Sb substituting for Sn in NbMoSn4 (I4/mcm) (1 in 16) was studied in r2SCAN, where its substitution energy E_sub equals -0.20 eV.

Ge substituting for Al in ThNiAl (P31m) (1 in 9) was studied in r2SCAN, where its lattice constant a equals 7.028 Å, its c equals 4.063 Å, its mean dopant-site bond length (CN = 6) equals 2.739 Å and its ΔV/V (per-atom volumes) equals -0.190 %.

the C54 Al₂Ru (001) surface (4.4 Å thick) was studied in HSE06 (remark: doubtful: it includes the strain energy of another functional's geometry), where its E_surf equals 2.14 J m⁻².

CaAuZn₂Ge (calcium gold zinc germanide) (I4mm, No. 107) was studied in HSE06, where its mean density of states in a window of roughly ±0.4 eV centred on E_F equals 0.270 states/eV per atom.

Within HISS, the intermetallic Au₄Cu₄In (100) surface (I4/m, No. 87) (16.1 Å thick) is found to have a calculated electronic band gap of 0.00 eV.

Within mBEEF, the (110) surface of LiNi2Si (Fm-3m) (3.9 Å film) is found to have a work function of 3.93 eV.

SrYGa4 (I-4m2) was studied in r2SCAN+SOC, where its mean density of states in a window of roughly ±0.2 eV centred on E_F equals 0.523 states/eV per atom.

Within PBEsol, the intermetallic Mn₂Pt₅Zn (100) surface (Pbam, No. 55) (10.9 Å thick) is found to have a magnetic moment of 1.08 μB/atom.

The (10-10) surface of Mn5Ir (P-62m) (15.1 Å film) was studied in HISS, where its mean density of states in a window of roughly ±0.2 eV centred on E_F equals 0.461 states/eV per atom.

intermetallic Ta₂W₃Mo₄ (P-3m1, No. 164) was studied in r2SCAN, where its mean density of states in a window of roughly ±0.4 eV centred on E_F equals 0.390 states/eV per atom.

Within PBEsol, Al_{Ga} in Ni₂GaO₄ (nickel gallium oxide) (I4₁/amd, No. 141) (1 in every 4 substituted) is found to have a substitution energy E_sub of -2.41 eV.

YScIn₂N₄ (yttrium scandium indium nitride) (I-4m2, No. 119) was studied in PBEsol, where its bulk modulus B_0 equals 179 GPa.

The (11-20) surface of InGa2BAs4 (R3m) (9.8 Å film) was studied in r2SCAN, where its mean nearest-neighbour distance equals 2.312 Å, its slab thickness between the outermost nuclei equals 8.807 Å and its smallest interatomic separation equals 2.032 Å.

intermetallic WMn₂Ga (P4/mmm, No. 123) was studied in HSE06, where its magnetic moment equals 1.36 μB/atom.

A neutral Pt vacancy (site 3 of 4) in Pt9Cu2In (P4/mmm) (24-atom cell, from the pure elements) was studied in MS2 (remark: doubtful: it includes the strain energy of another functional's geometry), where its E_f equals 2.07 eV.

MoNi3 (P63/mmc) was studied in EAM (force field) (remark: without LO-TO splitting), where its ω_max(Γ) equals 288 1/cm.

Within HSE06, neutral Vac_{Ti} (6-fold site) in Ti₆AuAs₂ (titanium gold arsenide) (P31m, No. 157) (27-atom simulation cell, with respect to the elemental phases) (remark: doubtful: it includes the strain energy of another functional's geometry) is found to have an E_f of 1.88 eV.

intermetallic V₃Au₂ (I4/mmm, No. 139) was studied in LDA (remark: doubtful: it includes the strain energy of another functional's geometry), where its formation energy per atom equals -0.09 eV/atom.

Within HSE06, Sn substituting for Sb in In4As3Sb (P1) (1 in 4) (remark: doubtful: it includes the strain energy of another functional's geometry) is found to have a substitution energy E_sub of 1.20 eV.

Within r2SCAN, neutral Nᵢ in GaCuPdY₃Mg₃ (P3, No. 143) (cell size N_atoms = 27) is found to have a mean density of states in a window of roughly ±0.4 eV centred on E_F of 0.631 states/eV per atom.

the intermetallic TiV₂Ru (110) surface (F-43m, No. 216) (4.2 Å thick) was studied in PET-OMAD-S (machine-learned potential), where its E_surf equals 2.42 J m⁻².

The (110) surface of half-Heusler LiZnAs (F-43m) (16.6 Å film) was studied in HSE06, where its ionization energy equals 4.37 eV.

the intermetallic Ni₂Cu (001) surface (I4₁/amd, No. 141) (10.5 Å thick) was studied in PBEsol, where its work function equals 4.99 eV.

Within HSE06, Se_{O} (6-fold site) in Li₇TaO₆ (lithium tantalum oxide) (R3, No. 146) (1 in every 24 substituted) is found to have a lattice constant a of 5.556 Å, a c of 14.73 Å, a mean dopant-site bond length (CN = 6) of 2.382 Å and a ΔV/V (per-atom volumes) of 4.368 %.

Within HSE06, the MgHN (110) surface (Ama2, No. 40) (8.8 Å thick) is found to have a calculated electronic band gap of 3.29 eV.

Rb2CuAgZn2S4 (C2/m) was studied in PBEsol, where its m_e* equals 0.35 m_0.

Within r2SCAN, Bi_{Ag} in tetragonal InAgSe₂ (1 in every 8 substituted) is found to have a calculated largest energy gap near the Fermi level of 0.576 eV and a calculated E_LUMO − E_HOMO of 0.000 eV. Measurements on undoped InAgSe2 (I-42d) find a band gap of 1.18 eV.

the intermetallic Co₂Pd (10-10) surface (P-62m, No. 189) (15.5 Å thick) was studied in HSEsol (remark: doubtful: the cells may be in different spin or electronic states, so their differences needn't come from the stated change), where its magnetic moment equals 1.45 μB/atom.

Within HSE12, neutral Zn_{In} in intermetallic YZnIn₂ (P4/mmm, No. 123) (cell size N_atoms = 32) is found to have a mean density of states in a window of roughly ±0.4 eV centred on E_F of 0.298 states/eV per atom.

A sheet of γ-PdCl2 (P21/c) (4 layers) was studied in mTASK, where its E_vac − E_CBM equals 5.49 eV.

Neutral Vac_{Au} (next to 2 Ag, 3 Au and 7 Zn) in intermetallic Au₅Ag₂Zn₅ (C2/m, No. 12) (36-atom simulation cell, with respect to the elemental phases) was studied in optB88-vdW (remark: doubtful: it includes the strain energy of another functional's geometry), where its E_f equals 0.58 eV.

Neutral Vac_{S} (site 1 of 6) in Hg₃Cd₄S₆Se (R3m, No. 160) (cell size N_atoms = 42) was studied in HISS, where its calculated largest energy gap near the Fermi level equals 1.064 eV and its calculated E_LUMO − E_HOMO equals 1.064 eV.